Computed values

Formula & Space group & Case & Functional & Result \\
\hline
Sr$_{2}$GeSe$_{2}$S$_{2}$ & Ama2 & temperature: 300 & HSE06 & lattice thermal conductivity along c at 300 K by the Boltzmann equation in HSE06 0.79 W/(m K) \\
SrCa$_{2}$V$_{2}$O$_{8}$ & R$\bar{3}$ & temperature: 300 & HSE06 & lattice thermal conductivity along c at 300 K by the Boltzmann equation in HSE06 1.93 W/(m K) \\
Sr5Ag2O8 & I4/mmm & temperature: 300 & HSE06 & lattice thermal conductivity along c at 300 K by the Boltzmann equation in HSE06 4.52 W/(m K) \\
MgCdTeSe & R3m & temperature: 300 & HSE06 & lattice thermal conductivity along c at 300 K by the Boltzmann equation in HSE06 6.83 W/(m K) \\
Mg$_{2}$In$_{2}$SeS$_{4}$ & P$\bar{3}$m1 & temperature: 300 & HSE06+D3 & lattice thermal conductivity along c at 300 K by the Boltzmann equation in HSE06 2.20 W/(m K) \\
MgBe$_{2}$Se$_{3}$ & Cmc2$_{1}$ & temperature: 300 & HSE06 & lattice thermal conductivity along c at 300 K by the Boltzmann equation in HSE06 20.76 W/(m K); rise in the lattice thermal conductivity in HSE06 at 300 K with one isotope of each element 12.4 % \\
PbBi2Te4 & R-3m & temperature: 300 & HSE06+D3 & lattice thermal conductivity along c at 300 K by the Boltzmann equation in HSE06 1.44 W/(m K) \\
Ga$_{2}$GeSe & I$\bar{4}$2d & temperature: 300, grain: 1 & HSE06 & lattice thermal conductivity along c at 300 K by the Boltzmann equation in HSE06 8.99 W/(m K) \\
Ti$_{3}$Sn$_{7}$O$_{20}$ & Amm2 & temperature: 300 & HSE06 & lattice thermal conductivity along c at 300 K by the Boltzmann equation in HSE06 5.94 W/(m K) \\
Zn$_{2}$SiS$_{4}$ & I$\bar{4}$ & temperature: 300 & HSE06 & lattice thermal conductivity along c at 300 K by the Boltzmann equation in HSE06 10.43 W/(m K) \\
Au$_{2}$SnF$_{8}$ & P$\bar{1}$ & temperature: 300 & HSE06+D3 & lattice thermal conductivity along c at 300 K by the Boltzmann equation in HSE06 1.40 W/(m K) \\
1T-HfSe2 & P-3m1 & temperature: 300 & HSE06+D3 & lattice thermal conductivity along c at 300 K by the Boltzmann equation in HSE06 3.20 W/(m K) \\
B6O & R-3m & temperature: 300, grain: 1 & HSE06 & lattice thermal conductivity along c at 300 K by the Boltzmann equation in HSE06 217.85 W/(m K) \\
LiSrSbS3 & P21/c & temperature: 300 & HSE06 & lattice thermal conductivity along c at 300 K by the Boltzmann equation in HSE06 1.08 W/(m K) \\
Ho2CdTe4 & Fd-3m & temperature: 300 & HSE06 & lattice thermal conductivity along c at 300 K by the Boltzmann equation in HSE06 2.08 W/(m K) \\
Sn$_{2}$O$_{3}$ & P2$_{1}$/c & temperature: 300 & HSE06+D3 & lattice thermal conductivity along c at 300 K by the Boltzmann equation in HSE06 13.67 W/(m K); rise in the lattice thermal conductivity in HSE06 at 300 K with one isotope of each element 2.9 % \\
TmAgW$_{2}$O$_{8}$ & I$\bar{4}$ & temperature: 300 & HSE06 & lattice thermal conductivity along c at 300 K by the Boltzmann equation in HSE06 1.50 W/(m K) \\
Ba$_{3}$Ga$_{3}$TaSi$_{2}$O$_{14}$ & P321 & temperature: 300 & HSE06 & lattice thermal conductivity along c at 300 K by the Boltzmann equation in HSE06 3.53 W/(m K) \\
MgZnSeS & P3m1 & temperature: 300 & HSE06 & lattice thermal conductivity along c at 300 K by the Boltzmann equation in HSE06 13.24 W/(m K) \\
La$_{3}$BiO$_{6}$ & Cmcm & temperature: 300 & HSE06 & lattice thermal conductivity along c at 300 K by the Boltzmann equation in HSE06 5.36 W/(m K) \\
CdInSbTe & Pmn2$_{1}$ & temperature: 300 & HSE06 & lattice thermal conductivity along c at 300 K by the Boltzmann equation in HSE06 5.75 W/(m K); rise in the lattice thermal conductivity in HSE06 at 300 K with one isotope of each element 0.75 % \\
Ruddlesden–Popper Sr$_{3}$Sn$_{2}$O$_{7}$ & Cmc2$_{1}$ & temperature: 300 & HSE06 & lattice thermal conductivity along c at 300 K by the Boltzmann equation in HSE06 3.09 W/(m K) \\
SrGaH$_{5}$ & Pnma & temperature: 300 & HSE06 & lattice thermal conductivity along c at 300 K by the Boltzmann equation in HSE06 1.11 W/(m K) \\
chalcopyrite CdSiAs$_{2}$ & I$\bar{4}$2d & temperature: 300 & HSE06 & lattice thermal conductivity along c at 300 K by the Boltzmann equation in HSE06 7.84 W/(m K) \\
Zn$_{2}$TiON$_{2}$ & Cmc2$_{1}$ & temperature: 300 & HSE06 & lattice thermal conductivity along c at 300 K by the Boltzmann equation in HSE06 29.85 W/(m K) \\
ZnSiAsP & I2$_{1}$2$_{1}$2$_{1}$ & temperature: 300 & HSE06 & lattice thermal conductivity along c at 300 K by the Boltzmann equation in HSE06 19.12 W/(m K) \\
CdAlBiTe & Pmn2$_{1}$ & temperature: 300 & HSE06 & lattice thermal conductivity along c at 300 K by the Boltzmann equation in HSE06 4.95 W/(m K) \\
BaW$_{2}$O$_{6}$ & C2/m & temperature: 300 & HSE06 & lattice thermal conductivity along c at 300 K by the Boltzmann equation in HSE06 2.90 W/(m K) \\
AgZnGaTe$_{3}$ & I$\bar{4}$2d & temperature: 300, grain: 20 & HSE06 & lattice thermal conductivity along c at 300 K by the Boltzmann equation in HSE06 2.55 W/(m K) \\
Cu3TaTe2Se2 & Cmm2 & temperature: 300 & HSE06 & lattice thermal conductivity along c at 300 K by the Boltzmann equation in HSE06 3.35 W/(m K) \\
MgS & F$\bar{4}$3m & temperature: 300 & HSE06 & lattice thermal conductivity along c at 300 K by the Boltzmann equation in HSE06 42.28 W/(m K) \\
Zn$_{5}$In$_{2}$S$_{8}$ & P2 & temperature: 300 & HSE06 & lattice thermal conductivity along c at 300 K by the Boltzmann equation in HSE06 10.65 W/(m K) \\